Calculated properties

We ran HSE06+D3 on IF (space group Cmcm) and found that its crystallographic density D<sub>x</sub> is 3.760 g/cm^3, its mean NN distance is 2.129 Å, its a-axis lattice constant is 7.658 Å, its length of lattice vector b is 4.446 Å, its lattice parameter c is 7.570 Å and its average nearest-neighbor distance at the 2-coordinate F site is 2.129 Å.

We ran DFT-r2SCAN on AuCu<sub>3</sub>V<sub>2</sub>Nb<sub>4</sub> (space group Amm2) and found that its crystallographic density D<sub>x</sub> is 9.422 g/cm^3, its mean NN distance is 2.665 Å, its a-axis lattice constant is 4.544 Å, its length of lattice vector b is 4.547 Å, its lattice parameter c is 14.69 Å and its mean Au–neighbor distance (14 nearest neighbors) is 2.883 Å.